| compound | space group | functional | cell volume per atom [A^3/atom] |
|---|---|---|---|
| SrFe2O3 | Cmmm | DFT-PBEsol | 13 |